With r2SCAN molecular dynamics, we obtain for the recoil ejection of HfCl3 from the surface of a-HfO2 with each replaced O exchanged for 2 Cl, 7.5 per nm², starting from the bare surface (E_recoil = 4.456 eV applied to HfCl3 as a whole along the outward surface normal, 3 Hf-Cl surface bonds, Hf 1.39 Å below the topmost atom, 1.19 nm² cell, 0 K, single trajectory, desorbing fragment = kicked atoms and any ligands dragged along, minus those lost) (remark: a learned potential made the glass) a magnetic moment within the departing fragment's atomic spheres (at 32.04 fs) of 0.00 μB, a magnetic moment within the departing fragment's atomic spheres (at 62.04 fs) of 0.00 μB, a magnetic moment within the departing fragment's atomic spheres (at 95.04 fs) of 0.00 μB, a magnetic moment within the departing fragment's atomic spheres (at 134.04 fs) of 0.00 μB, a magnetic moment within the departing fragment's atomic spheres (at 173.04 fs) of 0.00 μB and a magnetic moment within the departing fragment's atomic spheres (at 218.04 fs) of 0.00 μB.